Computed values

Compound; Symmetry; Theory; Result
tetragonal intermetallic Pt4Cd3Al; P4/mmm, #123; r2SCAN; "interband ε2 (0.5 eV) 81; interband ε2 (0.75 eV) 41; interband ε2 (1 eV) 24; interband ε2 (1.25 eV) 21; interband ε2 (1.5 eV) 15; interband ε2 (2 eV) 13"
rhombohedral Pd6BP; R-3, #148; r2SCAN; "interband ε2 (0.5 eV) 78; interband ε2 (0.75 eV) 49; interband ε2 (1 eV) 33; interband ε2 (1.25 eV) 22; interband ε2 (1.5 eV) 22; interband ε2 (2 eV) 16"
tetragonal intermetallic Y2InSn; P4/mmm, #123; r2SCAN; "interband ε2 (3 eV) 14; interband ε2 (5 eV) 8.0"
tetragonal titanium platinum antimonide TiPt6Sb; P4/mmm, #123; r2SCAN; "interband ε2 (3 eV) 24; interband ε2 (5 eV) 7.8"
orthorhombic intermetallic ScCu2Au; Pmmn, #59; r2SCAN; "interband ε2 (0.5 eV) 76; interband ε2 (0.75 eV) 31; interband ε2 (1 eV) 24; interband ε2 (1.25 eV) 18; interband ε2 (1.5 eV) 13; interband ε2 (2 eV) 13"
orthorhombic intermetallic AuZn6Ga2; Immm, #71; r2SCAN; "interband ε2 (3 eV) 13; interband ε2 (5 eV) 3.7"
Ti2MnCu; Fm-3m; r2SCAN; "interband ε2 (0.5 eV) 44; interband ε2 (0.75 eV) 40; interband ε2 (1 eV) 37; interband ε2 (1.25 eV) 39; interband ε2 (1.5 eV) 34; interband ε2 (2 eV) 19"
orthorhombic Sc4CSe2; Cmmm, #65; r2SCAN; "interband ε2 (3 eV) 7.4; interband ε2 (5 eV) 6.3"